{"formula": "bare Cu(111)", "case": "surface Cu atom (bonded to 9 Cu, and to Si of the adsorbate; level with the adsorbate-free surface's top heavy atom) beside the adsorbed product of the step SiH4 → SiH3* + H*, coverage 1.14 per nm²", "xc": "r2SCAN ΔSCF on r2SCAN+rVV10 geometries", "remark": "its lab check passed, but had no case like this; the product may have lower forms", "core-level Cu 2p3/2 binding energy (from the Fermi level, calibrated to one measured line) [eV]": 932.92, "core-level Cu 2p3/2 binding-energy shift (relative to the substrate's own line) [eV]": 0.12, "initial-state part of the Cu 2p3/2 shift (relative to the substrate's own line) [eV]": 0.14, "final-state (screening) part of the Cu 2p3/2 shift (relative to the substrate's own line) [eV]": -0.02}